DFT results

Sb4 V1 in C2/c was studied in rMS-RPBEl, where its density of states within about 0.2 eV of the Fermi level equals 0.489 states/eV per atom, its spin polarisation near the Fermi level equals 16.08 % and its largest spin moment on one atom equals 1.503 μB.